Simulation summary

Calculations on ordered Mg₂Hf₀.₅Ti₀.₅O₄ [C2/m, #12] with MACE-MPA-0 (machine-learned potential) yield a bulk elastic modulus of 151 GPa.

With DFT (PBEsol), we obtain for CoWP (cobalt tungsten phosphide) [Pnma, #62] (under uniaxial strain of -1% in the [010] direction) a V/N of 12 Å3/atom.